formula & space group & system & functional & remark & result \\
\hline
reaction IrF2* + H* → IrF* + HF* on Ir(211) precovered with 3.7 N per nm² & - & supercell area of 1.09 nm² & RPBE//rev-vdW-DF2 & - & reverse activation barrier from the separately adsorbed products 0.74 eV; change in transition-state energy from the clean surface, with both energies relative to the gas 0.26 eV \\
m-Hf$_{0.5}$Zr$_{0.5}$O$_{2}$ (P21/c) & - & -2% biaxial strain relative to the polar phase's (001) plane, lowest-energy orientation for this phase, one Hf$_{16}$Zr$_{16}$O$_{64}$ SQS cell & LDA & not checked against measurements & ΔE vs. polar Pca21 film -34.3 meV per formula unit \\
Pt$_{3}$Sb & I4/mmm & r²SCAN geometry & r²SCAN & - & average Fermi velocity 4.74 ×10⁵ m/s \\
CH$_{2}$NCH(a) → CH$_{2}$NC(a) + H(a) on the Si-terminated (111) face of NiSi$_{2}$ & - & - & harmonic transition-state theory on RPBE//rev-vdW-DF2 & - & common logarithm of the rate constant of the back reaction in s⁻¹ per site, at 300 °C and unit coverages 6.0 \\
H-containing amorphous SiBCN (8 at.% H, simulated as Si$_{28}$B$_{24}$N$_{54}$C$_{8}$H$_{10}$) & - & one Kr atom, at the limiting constriction of one cell, ringed by 3 Si, 4 B, 1 C and 6 N atoms, centre 1.44 Å from the nearest atom of the unperturbed matrix, nearest contact Kr–H at 2.46 Å & transition-state theory on r2SCAN+rVV10 & not checked against measurements; the glass is a bond-switching model; bonds of the glass change; uncertain by an order of magnitude or more; a real film may be far more permeable & common logarithm of that cell's permeation coefficient in mol/(m s Pa) for a dilute gas at 200 °C -50.6; common logarithm of that cell's permeation coefficient in mol/(m s Pa) for a dilute gas at 400 °C -39.8 \\
amorphous phase of In-Ga-Zn-O with 3:1:2 cation stoichiometry & - & O atom (neighbours Zn at 1.95 Å (which has 4 O), Zn at 2.06 Å (4 O), In at 2.19 Å (5 O), In at 2.23 Å (6 O); 2.4 Å from the defect) at interstitial H (charge 0; as H on metal; nearest metals Zn at 1.8 Å, In at 2.3 Å, In at 2.8 Å, Zn at 3.0 Å and Ga at 3.1 Å) & r²SCAN & a learned potential made the glass; the structure isn't a minimum in HSE06; this form is never the stable one in HSE06 & ¹⁷O a$_{iso}$ -41.5 MHz; oxygen-17 principal hyperfine parameter A of smallest magnitude -27.6 MHz; intermediate-magnitude ¹⁷O A-tensor principal component -28.2 MHz; largest-magnitude principal value of the ¹⁷O hyperfine tensor -68.7 MHz \\
O-site F dopant in amorphous InGaZnO (In/Ga/Zn = 1/1/2) & - & at an O position whose bonds measured 1.97 and 2.07 Å to Zn and 2.13 and 2.29 Å to In before the defect was created & DD-PBE0 & a learned potential made the glass; not checked against measurements; one site in one model & reaction energy for filling the oxygen vacancy with ½F$_{2}$ (charge state 0 → +1, Fermi level at the CBM, negative if favorable) -4.00 eV; reaction energy for filling the oxygen vacancy with ½F$_{2}$ (charge state +2 → +1, Fermi level at the CBM, negative if favorable) -5.72 eV \\
monoclinic ZrO2 & P21/c & vacancy of O, charge 0, on the O site with 4 Zr at 2.15 to 2.27 Å & r²SCAN & such values missed their lab check & initial-state O 1s core-level binding energy shift relative to the pristine crystal for an atom 3.3 Å from the defect center -0.01 eV; initial-state O 1s core-level binding energy shift relative to the pristine crystal for an atom 3.6 Å from the defect center -0.04 eV; oxygen 1s initial-state core-level shift (CLS) in binding energy with respect to the pristine crystal, for the one atom with the lower value among 2 inequivalent types 3.7 Å from the center of the defect -0.03 eV; O 1s BE(defective) − BE(pristine), initial state only, single atom, higher-valued of 2 kinds of site at 3.7 Å from the defect centre 0.03 eV \\